According to harmonic transition-state theory on r2SCAN+rVV10//rev-vdW-DF2, the reaction BF3* → BF2* + F* on Ir(211) (remark: the same calculation in rev-vdW-DF2 missed its lab check on barriers) has a log10 of the rate constant of the forward reaction in s⁻¹ at 200 °C of 8.9, a log10 of the rate constant of the forward reaction in s⁻¹ at 300 °C of 9.3, a log10 of the rate constant of the forward reaction in s⁻¹ at 400 °C of 9.7, a log10 of the reverse rate constant in s⁻¹ at 300 °C, per site at unit coverages of 9.2 and a log10 of the reaction probability per gas-surface collision at 300 °C of -2.2. According to ωB97M-V//ωB97X-D3(BJ), gaseous Ni(NH3) (name: amminenickel) (remark: a ground state's spin is unsure; spin-contaminated; not a one-electron transition, so may not be a spectrum's first strong band) has a Ni 3d component of the MO emptied upon vertical ionization of 91 %, a Ni 4s component of the MO emptied upon vertical ionization of 6 % and a root-mean-square orbital radius r_rms of the electron removed by vertical ionization of 0.8 Å. At the HISS level, interstitial Ta in 4H-SiC (P63mc) (net spin 0 μB at charge +1 and 1 μB at charge 0) (remark: a lower electronic state was found; such values missed their lab check) shows a Franck–Condon shift dFC in charge state +1, from the geometry of charge state 0 of 0.57 eV, a S (q = +1, from the q = 0 geometry) of 22, an effective phonon energy ħΩ in charge state +1, along the +1/0 configuration coordinate of 23 meV, a Franck–Condon shift dFC in charge state 0, from the geometry of charge state +1 of 0.49 eV, a S (q = 0, from the q = +1 geometry) of 12 and an effective phonon energy ħΩ in charge state 0, along the +1/0 configuration coordinate of 34 meV. At the ωB97M-V//r2SCAN+rVV10 level, O2 adsorbed on GaN(0001), with NH2 on three in four of the top Ga atoms and NH3 on the rest (coverage 0.95 per nm², intact) (remark: not checked against measurements; the slab has an unscreened polarization field) shows an adsorption energy, negative when adsorption is favourable of -0.11 eV. At the r2SCAN-D4/SMD//B3LYP-D4 level, the aqueous cleavage of the Si-N bond of Si(OSiH3)(NH2)2-NHSiH3 (a cluster model of silicon oxynitride) by water (helped by H3PO4) (3 further explicit waters, etchant at 1 mol/L, associative path) (remark: this method missed its lab check) shows a ΔG(INT4) vs. separated reactants (adduct, 25 °C) of -52.4 kJ mol⁻¹, a Gibbs energy at 25 °C of the fifth transition state, in which the silicon–oxygen bond breaks, measured from the separate reactants of -24.4 kJ mol⁻¹, a Gibbs free energy at 25 °C of adduct intermediate Int5 referenced to the infinitely separated reactants of -54.5 kJ mol⁻¹, a Gibbs energy of the sixth transition state relative to the separated reactants (2 H transfers, 25 °C) of -22.2 kJ/mol, a G(Int6, adduct) − G(separated reactants) at 25 °C of -21.5 kJ mol⁻¹ and a Gibbs energy of the seventh transition state relative to the separated reactants (H transfer, 25 °C) of -22.9 kJ/mol. According to ωB97M-V without VV10//ωB97X-D3(BJ), gaseous HfOBr (name: bromooxohafnium) (remark: not checked against measurements) has a static electronic polarizability (αxx + αyy + αzz)/3 of 13.6 Å³. At the binary-encounter-Bethe (BEB) theory on Hartree-Fock orbitals with an ωB97M-V threshold level, gaseous In(hmds) (name: (bis(trimethylsilyl)amido)indium) (remark: not checked against measurements) shows a peak electron-impact total ionization cross section (TICS) of 29.4 Å² and an energy of the electron-impact ionisation cross-section maximum of 72 eV. According to r2SCAN meta-GGA, Ge (No. 227) (constant hydrostatic P = 4 GPa, tension ∥ [100], other σij relaxed, σ and ε referenced to the state under P alone) has a separation of the neighboring germanium atoms pulled apart most under tensile loading to 27.5% strain of 2.570 Å. According to r2SCAN meta-GGA, an In atom (bonded to 6 O; 3.94 Å from the defect) at an O vacancy (charge 0; the missing O was bonded to 2 Ga and 1 Zn; nearest metals Ga at 1.4 Å, Ga at 1.7 Å, Zn at 2.0 Å, Zn at 3.0 Å and In at 3.2 Å) in amorphous In-Ga-Zn oxide (In:Ga:Zn = 2:1:2) (remark: such values missed their lab check, which had only other elements; a learned potential made the glass) has a ¹¹⁵In nuclear quadrupole coupling constant (C_Q) of -162 MHz and a quadrupole asymmetry parameter η of 0.66. According to optB88-vdW//rev-vdW-DF2, Hf(NH)I2* → Hf(NH)I* + I* on Hf/N-terminated HfN(100) (remark: this method puts whole depositions too far uphill; the program warned about an electronic state) has a reaction energy at infinite separation of the adsorbed species of -0.09 eV. According to PBEsol on r2SCAN geometries, P interstitial in a-Ti42C17N41 (atom relaxed after insertion at the largest voids, unweighted mean over sites) (remark: not checked against measurements; a learned potential made the glass) has an E_sol vs. bulk P of 0.06 eV. According to CCSD(T) with measured sublimation enthalpies and rev-vdW-DF2's formation energy of the solid, the reaction Pt(CH3)2(cod)(g) + SiH4(g) → PtSi(s) + 5 C2H2(g) + 6 H2(g) (cod: 1,5-cyclooctadiene) has an enthalpy of reaction at 298 K of 8.99 eV. At the HSE06 hybrid DFT level, nitrogen substituting for oxygen complexed with antisite gallium on the zinc sublattice (N_O–Ga_Zn) in ZnGaInO4 (No. 10) (no cation disorder, lowest-energy defect geometry at each charge) (remark: not checked against measurements) shows a relaxation volume in charge state 0 of -0.9 Å³, a slope of the defect formation energy versus biaxial strain in the (001) plane (tensile positive) for charge state 0 of 33 meV/% and a strain coefficient of the formation energy for uniaxial stress along [100], tension positive, charge state q = 0 of 12 meV/%. According to RPBE, a single Cu adatom on a pseudomorphic Cu overlayer one atomic layer thick on Mo(110) (remark: the same calculation in r2SCAN+rVV10 missed its lab check on metal adatoms; it's partly embedded in the top layer; the added element's arrangement is assumed) has an adsorption energy relative to the free atom (negative = bound) of -2.485 eV. At the HSE06 hybrid DFT level, an O vacancy with added 2 H near the interface of amorphous HfO2 on amorphous In2O3 (0.0 Å into the amorphous HfO2 from interface 1) (remark: one site in one model) shows a M_tot (spin) for charge state +2 of 0.00 μB. At the B3LYP-D4/C-PCM with no outer waters level, [Zr(H3SiO4)(OH)(H2O)6]²⁺ in aqueous solution (dodecahedral, singlet, ligand bound by 1 O, protonated at O ×3; ligand, in any protonation state: silicate) shows a r(O–H) for the most positive H of 0.971 Å, a zero-point vibrational energy of 554.6 kJ mol⁻¹ and a zirconium coordination number (CN) of 8. At the optB86b-vdW on r2SCAN geometries level, vacancy-assisted silver migration in TaN (No. 187) (on the Ta sublattice, in a pair with one Ta vacancy) (remark: not checked against measurements; activation energies built on it missed their lab check) shows a migration energy in the (001) plane of 3.08 eV, an upper limit on the migration energy for diffusion in all three dimensions of 4.39 eV and an E_saddle,max (solute hops) − E_min (solute–vacancy pair) of 1.67 eV. At the RPBE on r2SCAN+rVV10 geometries level, one Ag atom on a free-standing graphene monolayer with a divacancy and 4 substitutional N at its rim (remark: not checked against measurements; leaving the opening costs more) shows a penetration barrier through the sheet from the landing site of 0.31 eV. According to optB88-vdW//rev-vdW-DF2, the reaction RuCl4* + AlH3* → AlH3Cl* + RuCl3* on Ru(0001) (remark: the same calculation in rev-vdW-DF2 missed its lab check; the saddle is only one stage's, and another may be higher; DFT didn't follow the whole path) has an activation energy Ea (reference: reactants adsorbed separately) of 0.39 eV. According to PBEsol on r2SCAN geometries, Al interstitial in a-MgAl2O4 (q = 0 e, averaged over the simulation cells) (remark: not checked against measurements; a learned potential made the glass; charge or spin leaves the guest in some cells) has an energy barrier to migrate 10 Å from the most stable site of 1.84 eV. According to rev-vdW-DF2, the reaction SiH3SiH2SiH2* → SiH2SiH2* + SiH3* on Si-terminated TaSi2(10-12) (remark: this method missed its lab check) has an Ea from the adsorbed reactant of 0.27 eV. At the ωB97X-D3(BJ) level, gaseous CuCp(CO) (name: carbonyl(cyclopentadienyl)copper) shows a net atomic charge of copper in the Hirshfeld scheme of 0.39 e, a Hirshfeld charge on the Cp ligand of -0.36 e and a Hirshfeld charge on the CO ligand of -0.03 e. According to LC-ωPBE-D3(BJ)/SMD//B3LYP-D4, the oxidation of a model Si(100) site by HO2⁻ in water (Si-Si bond of SiHF-Si, edge of a Si10 cage with H caps) (3 additional explicit water molecules, 1 M etchant, stepwise oxidation) (remark: this method missed its lab check) has a Gibbs energy change ΔG for forming the prereaction complex from the separated reactants at 25 °C of 20.6 kJ mol⁻¹, a Gibbs free energy change for forming the intermediate adduct from the separated reactants at 25 °C of -30.3 kJ mol⁻¹, a G_rel of TS2 (Si–O formation + Si–Si scission + O–O scission + H transfer, 25 °C, zero at isolated reactants) of 16.9 kJ mol⁻¹ and a free energy of the product complex with respect to the isolated reactants at 25 °C of -519.0 kJ mol⁻¹. According to BEEF-vdW on rescaled rev-vdW-DF2 geometries, Ta_Nb in NbSi2(10-12) (Si-terminated, site depth 4.1 Å) (remark: the same calculation in rev-vdW-DF2 missed its lab check on pure metals) has an E_sub (Ta replacing Nb, solid Ta and Nb as references) of 0.21 eV. According to HSE06 hybrid DFT, interstitial H next to interstitial O in monoclinic HfO2 (P21/c) (in its lowest form at each charge) (remark: not checked against measurements) has a formation energy change ΔE_form at the VBM for defect charge +1 and a -1.5% hydrostatic change in cell volume of 60 meV, a formation energy change ΔE_form at the VBM for defect charge +1 and a +1.5% hydrostatic change in cell volume of -79 meV, a ΔE_form (-2% biaxial strain, (001) plane, q = +1, EF at VBM) of 102 meV, a ΔE_form (+2% biaxial strain, (001) plane, q = +1, EF at VBM) of -104 meV, a formation energy change ΔE_form at the VBM for defect charge +1 (uniaxial stress ∥ [100], -1% strain) of -26 meV and a formation energy change ΔE_form at the VBM for defect charge +1 (uniaxial stress ∥ [100], +1% strain) of 22 meV. According to B2GP-PLYP-D3(BJ)//ωB97X-D3(BJ), the gas-phase dissociative electron attachment e⁻ + CrO2Me2 → Cr(O)Me2 + O⁻ (remark: not checked against measurements; the double hybrid and the other functionals disagree; spin-contaminated) has a thermodynamic energy threshold E_thr at 0 K of 4.98 eV. According to HSE06 hybrid DFT, V_O in a-In-Ga-Zn-O (In:Ga:Zn = 1:3:2) (3 sites averaged, 2 In and 1 Ga around the O site, EF at the conduction band minimum, chemical potential referenced to ½O2) (remark: a learned potential made the glass; not checked against measurements) has a formation energy in charge state 0 of 3.37 eV. At the HSE06 on r2SCAN+rVV10 geometries level, Y-doped antipolar orthorhombic Pbca Hf0.5Zr0.5O2 with 6.25% Y on the cation sites and 1.56% charge-compensating O vacancies on the O sites (polar-phase (111) in-plane lattice, ε∥ = +2%, this phase in its lowest-energy epitaxial orientation, single quasirandom Hf15Zr15Y2O63 supercell) (remark: not checked against measurements) shows a theoretical band gap Eg (counting any defect levels) of 5.16 eV. According to r2SCAN meta-GGA, antisite silicon on the nitrogen sublattice complexed with aluminum substituting for silicon (Si_N–Al_Si) in β-Si3N4 (charge +2, C1 symmetry, local vibrational mode: the 3rd highest of 3, mostly of atoms other than the defect's Al, in a phonon gap) (remark: may lie within the host's longitudinal optical band) has a fraction of the mode's kinetic energy on one N atom 2.06 Å from the defect Al atom of 0.35, a kinetic energy distribution (KED) fraction for one nitrogen atom in the vicinity of the defect of 0.29 and a fraction of the mode's kinetic energy on one N atom 1.89 Å from the defect Al atom of 0.04. At the ωB97M-V//ωB97X-D3(BJ) level, gaseous NbO(OMe) (name: methoxooxoniobium) (remark: a ground state's spin is unsure) shows a Nb 4d weight in the excess-electron MO of the relaxed anion of 51 %, a Nb 5s weight in the excess-electron MO of the relaxed anion of 29 %, an O 2p weight in the excess-electron MO of the relaxed anion of 6 %, an excess-electron orbital weight outside the occupied free-atom shells (relaxed anion) of 14 % and an excess-electron orbital RMS radius (optimised anion) of 1.9 Å. At the DFT (PBEsol) level, a random distribution of Zr on the Al sublattice of ZrAl3 (No. 139) (Al3Zr-type structure, defects on 16% of Al positions, 12.0 per 100 lattice sites overall) shows an electronic density of states at the Fermi energy, N(EF) of 0.54 states/(eV atom). According to r2SCAN meta-GGA, a Zn atom (neighbours O at 1.86, 1.99, 2.05 and 2.11 Å; nearest metal Zn at 2.82 Å; 3.46 Å from the defect) at an O vacancy holding two H (charge +1; as two H on metals; the missing O was bonded to 2 Ga and 1 Zn; nearest metals Ga at 1.7 Å, Zn at 1.8 Å, Ga at 2.9 Å, Zn at 3.5 Å and Zn at 3.5 Å) in amorphous Ga-Zn mixed oxide with a molar Ga-to-Zn ratio of 1:5 (remark: a learned potential made the glass; this form is never the stable one in HSE06) has a site-projected s spin magnetisation (PAW sphere) of 0.000 electrons, a spin-up minus spin-down p occupancy of the atom's PAW sphere of 0.001 electrons and a local d spin magnetization in the PAW sphere of 0.007 electrons.